r2SCAN+rVV10 gives Pd₈ReSe₁₅ (palladium rhenium selenide) (P1) a bulk modulus of 73 GPa.
r2SCAN gives BeZnGe₂As₄ (I4̄2m) a formation energy of -0.2 eV/atom.
r2SCAN predicts that intermetallic Y₂InSn₃ (Cmmm) has a magnetic moment of 0.0 μB/atom.
r2SCAN gives Hf₃BTe₃ (P2₁/m) a magnetic moment of 0.0 μB/atom.